Simulation summary

[r2SCAN+rVV10] monoclinic AlBa2H7 [C2/c]: reaction energy for H2 evolution = 0.97 eV per molecule
[r²SCAN] rhombohedral Co17Hf2 [R-3m]: magnetization μ_0M (r2SCAN) = 1.41 T, self-consistent r2SCAN anisotropy field = 0.9 T, (BH)max upper limit (r2SCAN, self-consistent) = 398 kJ/m³, dimensionless magnetic hardness calculated self-consistently with r²SCAN = 0.56